formula & space group & case & functional & remark & result \\
\hline
gas-phase ligand exchange between PtCl2(CO)2 and BH3 to form PtHCl(CO)2 and BH2Cl & - & - & transition-state theory with Eckart tunneling on PBE0-D3(BJ)//ωB97X-D3(BJ) & not checked against measurements; overstated, as the saddle lies below the reactants & log10 of the rate constant in cm³ molecule⁻¹ s⁻¹ (100 °C, high-pressure limit) -10.1; log10 of the rate constant in cm³ molecule⁻¹ s⁻¹ (200 °C, high-pressure limit) -10.7; log10 of the rate constant in cm³ molecule⁻¹ s⁻¹ (300 °C, high-pressure limit) -11.1; log10 of the rate constant in cm³ molecule⁻¹ s⁻¹ (400 °C, high-pressure limit) -11.4 \\
monoclinic HfO2 & P2_1/c & tantalum in an interstitial position (Ta(i)), μ_tot(q = +1) = 0 μB, μ_tot(q = 0) = 1 μB & r2SCAN meta-GGA & the host also self-traps holes; such values missed their lab check & emission width at 0 K (hole capture at charge 0) 0.38 eV \\
Y impurity replacing Hf at the 180° DW on (010) in the polar o-phase (Pca2_1) of HfO2 & - & with the tetragonal pattern kept and the polar layers in register, at -1% biaxial strain across the polar axis, charge -1, defect at (0, 0, 0) of the non-polar parent's cell, one defect per 53 Å² of wall, wall moving with oxygen staying in its cation tetrahedron & r2SCAN on r2SCAN+rVV10 geometries & not checked against measurements; uncorrected for its images' field, which can attract the wall & highest overall climb for the wall to pass the defect (easier direction) 0.439 eV; highest overall climb for the wall to pass the defect (harder direction) 0.471 eV \\
IrOCl3⁺ + Cl dissociation channel of the isolated, rearranged IrOCl4⁺ ion & - & - & ωB97M-V//ωB97X-D3(BJ) & not checked against measurements & dissociation energy at 0 K 1.38 eV \\
ZrO2:(Y,Nb) in the polar Pca2₁ phase, on 6.25% and 6.25% of cation sites respectively & - & in-plane lattice fixed to the polar phase's (001) plane at -2% biaxial strain, most stable orientation of this phase, one Zr28Y2Nb2O64 special quasirandom structure & HSE06 on r2SCAN+rVV10 geometries & not checked against measurements & energy relative to the polar Pca21 film -19.5 meV per formula unit \\
surface reaction NH3(ads) → NH2(ads) + H(ads) on C49-TiSi2(021) with Si termination (lattice parameters a < c < b) & - & - & RPBE//rev-vdW-DF2 & not checked against measurements & reaction energy (each species adsorbed separately) -0.88 eV \\
wurtzite Al0.75Sc0.25N doped with 16.7% La on the cation sites & - & film orientation (0001), biaxial strain -2%, one Al28Sc12La8N48 SQS, switching path: uniform, via layered hexagonal & HSE06 on r2SCAN+rVV10 geometries & not checked against measurements & switching barrier 385.6 meV per formula unit \\
tantalum-containing Σ = 13 (510)[001] symmetrical tilt boundary in body-centred cubic Mo & - & solute coverage 1.32 atoms/nm² & GGA-PBEsol & the same calculation in r2SCAN missed its lab check & segregation energy from its most stable site in bulk Mo (negative if bound) (most stable site) -0.36 eV \\
SiCl2CH3 on Si/Ti-terminated Ti5Si3(0001) & - & - & optB88-vdW//rev-vdW-DF2 & the same calculation in rev-vdW-DF2 missed its lab check; the program warned about an electronic state & formation energy (against CH4(g), SiH4(g), HCl(g) and H2(g)) -3.99 eV \\
amorphous indium gallium zinc oxide with an atomic ratio of In:Ga:Zn = 4:1:1 & - & O atom (bonded to 2 In, 1 Ga and 1 Zn; 2.94 Å from the defect) at an O vacancy (charge 0; the missing O was bonded to 2 In, 1 Ga and 1 Zn; nearest metals Ga at 1.3 Å, In at 2.0 Å, In at 2.4 Å, Zn at 2.5 Å and In at 3.5 Å) & HSE06 on r2SCAN geometries & such values missed their lab check; a learned potential made the glass & quadrupole coupling C_Q of ¹⁷O 1.65 MHz \\
interstitial H in amorphous In-Ga-Zn oxide (In:Ga:Zn = 2:1:2) & - & mean over sites & HISS + transition-state theory with r2SCAN prefactors & a learned potential made the glass; not checked against measurements; only 4 of 28 sites gave a value; in r2SCAN it would probably ionise first at some sites; a larger cell would probably lower r2SCAN's barrier at most sites & log10 of the lowest-barrier hop's rate per second (charge -1, from H on metal to a hydroxyl, at 100 °C) -9.9; log10 of the lowest-barrier hop's rate per second (charge -1, from H on metal to a hydroxyl, at 250 °C) -3.2; log10 of the lowest-barrier hop's rate per second (charge -1, from H on metal to a hydroxyl, at 400 °C) 0.5 \\
five-coordinate site of ScF3(100) & - & ligand transfer F* + Si(CH3)4 → CH3* + SiF(CH3)3, which hands CH3 to a top Sc atom (originally bonded to 5 F), in-plane supercell area: 1.62 nm2 & transition-state theory on ωB97M-V//r2SCAN+rVV10 & r2SCAN+rVV10 missed its lab check on barriers; the products lie above the transition state & log10 of the rate constant of crossing the barrier in s⁻¹ (from the adsorbed state, 150 °C) -8.7; log10 of the rate constant of crossing the barrier in s⁻¹ (from the adsorbed state, 250 °C) -4.7; log10 of the rate constant of crossing the barrier in s⁻¹ (from the adsorbed state, 350 °C) -1.9 \\
gas-phase dissociative electron attachment e⁻ + SnH2(OMe)2 → SnH2(OMe)⁻ + OCH3 & - & - & B2GP-PLYP-D3(BJ)//ωB97X-D3(BJ) & not checked against measurements & thermochemical threshold energy at 0 K 1.22 eV \\
a-InZnO (In:Zn = 5:1) & - & In atom (bonded to 6 O; 3.21 Å from the defect) at interstitial H (charge +1; as a hydroxyl; nearest metals In at 2.4 Å, Zn at 2.5 Å, In at 2.6 Å, Zn at 2.9 Å and In at 3.2 Å) & HSE06 on r2SCAN geometries & such values missed their lab check, which had only other elements; a learned potential made the glass & quadrupole coupling C_Q of ¹¹⁵In -335 MHz \\
LiNbO3 & R3c & LiNbO3-type structure, in shear on (0001) along [-1100], other stresses relaxed & RPBE & the structure may change to another form before the highest stress & true shear stress (at 14% shear strain) 4.65 GPa; true shear stress (at 15.8% shear strain) 4.67 GPa; true shear stress (at 17.5% shear strain) 4.85 GPa; true shear stress (at 21% shear strain) 5.07 GPa; true shear stress (at 22.8% shear strain) 4.92 GPa; true shear stress (at 24.5% shear strain) 1.77 GPa \\
freestanding (101)-oriented tetragonal ZrO2 (P42/nmc) thin film with a thickness of 6 cation layers & - & clean slab, indexed to a 3.6 × 3.6 × 5.2 Å bulk cell & r2SCAN+rVV10 & not checked against measurements; the k-mesh can miss a band edge & electron affinity (from the bulk band edge, mean of both faces) 2.98 eV \\